DFT results

Nb4Co3 (No. 191) / GGA-PBEsol / density of states within about 0.2 eV of the Fermi level 0.964 states/eV per atom / shear modulus (Hill average) 114.8 GPa / Young's modulus (Hill average) 294.6 GPa / elastic constant C11 415.5 GPa / elastic constant C12 136.2 GPa / elastic constant C13 124.4 GPa